{"formula": "Hf8C3N3", "sg": "C2/m", "case": "+2% biaxial strain in the (001) plane", "xc": "PBEsol", "volume [Å³ per atom]": 14}
{"formula": "trigonal MgSiNSb", "sg": "P3m1, #156", "case": "ε_[0001] = +1%, uniaxial", "xc": "PBEsol", "remark": "without LO-TO splitting", "highest zone-center phonon frequency [cm⁻¹]": 852}